Calculations on Cr on Zn's site in wurtzite ZnO in P63mc (charge +1, spin 3/2, about Cs symmetry, nucleus: Zn with 4 O at 1.95 to 1.99 Å, 3.32 Å from the atom with the most spin, mean of 2 alike) with PBEsol on HSE06 geometries (remark: the isotropic part lacks core polarization) yield an isotropic ⁶⁷Zn hyperfine coupling a of 7.62 MHz and an axial ⁶⁷Zn hyperfine coupling b (A∥ = a + 2b) of 0.21 MHz.
Calculations on a zinc–zinc defect pair (Zn_{Al}–Zn_{Al}) in corundum (Al2O3) (charge +1, spin 3/2, about C1 symmetry, nucleus: Zn with 6 O at 1.92 to 2.14 Å, part of the defect, 2.05 Å from the atom with the most spin) with PBEsol on HSE06 geometries (remark: the ground state is unsure; the isotropic part lacks core polarization) yield an isotropic ⁶⁷Zn hyperfine coupling a of -15.7 MHz and an axial ⁶⁷Zn hyperfine coupling b (A∥ = a + 2b) of 1.96 MHz.